Formula, System, Method, Remark, Energy change on moving the solute from its most stable bulk Mo site to the most stable segregation site (negative if bound) [eV]
Mn at the Σ9 (221)[1-10] symmetric tilt grain boundary in bcc Mo, 1.12 solute atoms per nm², DFT (r2SCAN), this method missed its lab check, -0.90